First-principles data

VFeMg$_{14}$O$_{16}$ (Pmmm, #47)
functional: r2SCAN+U shifted to the HSE06 gap
direct-transition absorption onset at α = 1 × 10⁴ cm⁻¹: 3.27 eV
calculated absorption onset energy minus bandgap: 0.06 eV
direct-transition absorption onset at α = 10 × 10⁴ cm⁻¹: 3.30 eV
α$_{dir}$(589 nm): 0.00 per μm
ideal solar cell efficiency η (thickness L = 0.5 μm, direct absorption): 1.2 %

BiCm$_{3}$Sn$_{4}$O$_{14}$ (R$\bar{3}$m, #166)
functional: r2SCAN shifted to the HSE06 gap
direct-transition absorption onset at α = 1 × 10⁴ cm⁻¹: 4.81 eV
calculated absorption onset energy minus bandgap: 0.97 eV
direct-transition absorption onset at α = 10 × 10⁴ cm⁻¹: 5.40 eV
α$_{dir}$(589 nm): 0.00 per μm
ideal solar cell efficiency η (thickness L = 0.5 μm, direct absorption): 0.0 %

ReKF$_{5}$ (C2/c, #15)
functional: r2SCAN shifted to the HSE06 gap
direct-transition absorption onset at α = 1 × 10⁴ cm⁻¹: 4.03 eV
calculated absorption onset energy minus bandgap: 0.76 eV
direct-transition absorption onset at α = 10 × 10⁴ cm⁻¹: 4.18 eV
α$_{dir}$(589 nm): 0.00 per μm
ideal solar cell efficiency η (thickness L = 0.5 μm, direct absorption): 0.1 %

Rb2YGaCl6 (R-3)
functional: r2SCAN+rVV10 shifted to the HSE06 gap
direct-transition absorption onset at α = 1 × 10⁴ cm⁻¹: 4.46 eV
calculated absorption onset energy minus bandgap: 0.04 eV
direct-transition absorption onset at α = 10 × 10⁴ cm⁻¹: 4.67 eV
α$_{dir}$(589 nm): 0.00 per μm
ideal solar cell efficiency η (thickness L = 0.5 μm, direct absorption): 0.0 %

Ba$_{3}$SrC$_{8}$O$_{16}$ (P1, #1)
functional: r2SCAN shifted to the HSE06 gap
direct-transition absorption onset at α = 1 × 10⁴ cm⁻¹: 5.19 eV
calculated absorption onset energy minus bandgap: 0.17 eV
direct-transition absorption onset at α = 10 × 10⁴ cm⁻¹: 6.31 eV
α$_{dir}$(589 nm): 0.00 per μm
ideal solar cell efficiency η (thickness L = 0.5 μm, direct absorption): 0.0 %

Cs$_{3}$AtCl$_{2}$ (P$\bar{3}$m1, #164)
functional: r2SCAN shifted to the HSE06 gap+SOC
direct-transition absorption onset at α = 1 × 10⁴ cm⁻¹: 3.73 eV
calculated absorption onset energy minus bandgap: 0.21 eV
direct-transition absorption onset at α = 10 × 10⁴ cm⁻¹: 4.85 eV
α$_{dir}$(589 nm): 0.00 per μm
ideal solar cell efficiency η (thickness L = 0.5 μm, direct absorption): 0.7 %

C5H8N2O3 (P21)
functional: r2SCAN+rVV10 shifted to the HSE06 gap
direct-transition absorption onset at α = 1 × 10⁴ cm⁻¹: 6.14 eV
calculated absorption onset energy minus bandgap: 0.14 eV
direct-transition absorption onset at α = 10 × 10⁴ cm⁻¹: 6.26 eV
α$_{dir}$(589 nm): 0.00 per μm
ideal solar cell efficiency η (thickness L = 0.5 μm, direct absorption): 0.0 %

C$_{7}$H$_{14}$N$_{2}$O$_{4}$ (P$\bar{1}$, #2)
functional: r2SCAN+rVV10 shifted to the HSE06 gap
direct-transition absorption onset at α = 1 × 10⁴ cm⁻¹: 6.14 eV
calculated absorption onset energy minus bandgap: 0.16 eV
direct-transition absorption onset at α = 10 × 10⁴ cm⁻¹: 6.21 eV
α$_{dir}$(589 nm): 0.00 per μm
ideal solar cell efficiency η (thickness L = 0.5 μm, direct absorption): 0.0 %

Sr$_{2}$NpO$_{6}$H (P1, #1)
functional: r2SCAN shifted to the HSE06 gap
direct-transition absorption onset at α = 1 × 10⁴ cm⁻¹: 3.14 eV
calculated absorption onset energy minus bandgap: 0.06 eV
direct-transition absorption onset at α = 10 × 10⁴ cm⁻¹: 3.87 eV
α$_{dir}$(589 nm): 0.00 per μm
ideal solar cell efficiency η (thickness L = 0.5 μm, direct absorption): 2.6 %

ScInP$_{2}$O$_{8}$ (I$\bar{4}$m2, #119)
functional: r2SCAN shifted to the HSE06 gap
direct-transition absorption onset at α = 1 × 10⁴ cm⁻¹: 6.56 eV
calculated absorption onset energy minus bandgap: 0.61 eV
direct-transition absorption onset at α = 10 × 10⁴ cm⁻¹: 6.73 eV
α$_{dir}$(589 nm): 0.00 per μm
ideal solar cell efficiency η (thickness L = 0.5 μm, direct absorption): 0.0 %

Cu$_{2}$Nd$_{2}$O$_{5}$ (Pbam, #55)
functional: r2SCAN shifted to the HSE06 gap
remark: 4f levels left out
direct-transition absorption onset at α = 1 × 10⁴ cm⁻¹: 3.35 eV
calculated absorption onset energy minus bandgap: 0.14 eV
direct-transition absorption onset at α = 10 × 10⁴ cm⁻¹: 3.49 eV
α$_{dir}$(589 nm): 0.00 per μm
ideal solar cell efficiency η (thickness L = 0.5 μm, direct absorption): 1.9 %

BaTc(PO4)2 (C2/m)
functional: r2SCAN shifted to the HSE06 gap
direct-transition absorption onset at α = 1 × 10⁴ cm⁻¹: 3.62 eV
calculated absorption onset energy minus bandgap: 0.26 eV
direct-transition absorption onset at α = 10 × 10⁴ cm⁻¹: 3.93 eV
α$_{dir}$(589 nm): 0.00 per μm
ideal solar cell efficiency η (thickness L = 0.5 μm, direct absorption): 0.9 %